Computed values

thermal ALD of RhSi on Si-terminated MnP-type RhSi(011) (axes b < a < c) from Rh(CH2CHCH2)3, then SiH4, then H2, doses: 10 Pa for 2 s then 100 Pa for 10 s then 100 Pa for 10 s, with 5 s purges
functional: a mean-field microkinetic model on RPBE//rev-vdW-DF2 (worse than guessing on published processes)
remark: this model missed its lab check; depends on steps whose barriers are unknown; growth from the precursor alone may be false; the precursor already loosens a ligand as it lands; the model has no sink for the precursor's carbon, so any that stays limits growth; no sign that the precursor is stable
upper temperature limit of the ALD window (scanned from 50 to 400 °C): 300 °C

a-InGaZnO$_{4}$ (cooling rate 3 K/ps), Zn atom (neighbours O at 1.93, 1.99, 2.02 and 2.03 Å; nearest metal Zn at 3.03 Å; 2.16 Å from the defect) at an O vacancy (charge +2; the missing O was bonded to 2 Ga and 2 Zn; nearest metals Ga at 2.1 Å, Zn at 2.2 Å, Zn at 2.3 Å, Ga at 2.3 Å and In at 3.4 Å)
functional: DFT-r2SCAN
remark: not checked against measurements; a learned potential made the glass; without the cell's charged background, about 0.2 eV higher per unit of positive charge; with the core hole its sign may differ
Zn 1s binding energy shift in the initial-state approximation, relative to the Zn mean in the pristine film: 0.34 eV
initial-state chemical shift of the Zn 1s XPS binding energy from the same atom's defect-free value: 0.77 eV

the aqueous conversion of [MoCl2(OH)3(H2O)]⁻ (distorted octahedral, triplet) to [MoOCl2(OH)(H2O)]⁻ (trigonal bipyramidal, singlet), balanced by liquid water
functional: r2SCAN-D4/SMD//B3LYP-D4 with no outer waters
remark: not checked against measurements
ΔG⦵ at 25 °C: 49.6 kJ mol⁻¹

am-In$_{2}$O$_{3}$, In atom (bonded to 6 O; 3.67 Å from the defect) at interstitial H (charge -1; as a hydroxyl; nearest metals In at 2.6 Å, In at 2.7 Å, In at 2.8 Å, In at 2.9 Å and In at 3.0 Å)
functional: HSE06 on r2SCAN geometries
remark: such values missed their lab check, which had only other elements; a learned potential made the glass; metals trap two of the electrons, and in HSE06 such forms are almost never as stable as charge +1; includes a lasting rearrangement of the glass; the sign means little, as η is near 1
¹¹⁵In NQCC (C_Q): 101 MHz

rs-AlN with 8.33 cation% Zn and 8.33 cation% Hf, σ = 0, single SQS configuration, Al$_{40}$Zn$_{4}$Hf$_{4}$N$_{48}$
functional: DFT (LDA)
remark: the same calculation in r2SCAN+rVV10 missed its lab check
energy difference from the wurtzite phase, E − E$_{wurtzite}$: 191.6 meV per formula unit

amorphous oxide with a metal composition of In:Ga:Zn = 3:1:1, O atom (bonded to 1 In, 1 Ga and 2 Zn; 2.99 Å from the defect) at an O vacancy holding two H (charge 0; as two H on metals; the missing O was bonded to 3 In; nearest metals In at 2.0 Å, In at 2.2 Å, In at 2.5 Å, Zn at 2.6 Å and In at 3.6 Å)
functional: DFT-r2SCAN
remark: not checked against measurements; a learned potential made the glass; with the core hole its sign may differ
O 1s binding energy shift in the initial-state approximation, relative to the O mean in the pristine film: -0.20 eV
initial-state chemical shift of the O 1s XPS binding energy from the same atom's defect-free value: 0.02 eV

F/NH-terminated a-Si$_{3}$N$_{4}$ (4.3 F/nm², 4.3 NH/nm²), etch step (*N)2SiF2 + HF(g) → (*N)SiF3 + *NH (HF breaking the Si-N back bond; once the site has reacted with 1 HF), at the silicon atom that originally has 1.58 and 1.58 Å Si-F bonds and 1.72 and 1.74 Å Si-N bonds, losing the 1.72 Å bond, 1.16 nm² per cell
functional: transition-state theory on HSE06-D3(BJ)//r2SCAN+rVV10
remark: r2SCAN+rVV10 missed its lab check on barriers; its edge-sharing tetrahedra may be unusually reactive; one patch of a glass that a learned potential made; one site of one small amorphous model; the surface is metastable, as it has a lower form
decadic logarithm of the barrier-crossing frequency per vacant site in s⁻¹ from the gas at 1 Torr and 25 °C: -9.9
decadic logarithm of the barrier-crossing frequency per vacant site in s⁻¹ from the gas at 1 Torr and 250 °C: -4.6
decadic logarithm of the barrier-crossing frequency per vacant site in s⁻¹ from the gas at 1 Torr and 600 °C: -1.7
common logarithm of the rate coefficient in s⁻¹ for crossing the barrier from the adsorbed state at 25 °C: -6.3
common logarithm of the rate coefficient in s⁻¹ for crossing the barrier from the adsorbed state at 250 °C: 1.6
common logarithm of the rate coefficient in s⁻¹ for crossing the barrier from the adsorbed state at 600 °C: 5.7

P21/c Hf$_{0.5}$Zr$_{0.5}$O$_{2}$ with 6.25% of the cations replaced by Mg, charge-balanced by O vacancies at 3.12% site concentration, in-plane lattice fixed to the polar phase's (001) plane at 0% biaxial strain, most stable orientation of this phase, one Hf$_{15}$Zr$_{15}$Mg$_{2}$O$_{62}$ special quasirandom structure
functional: r2SCAN+rVV10
crystallographic density: 7.680 g/cm³
effective polar-mode frequency: 350 cm⁻¹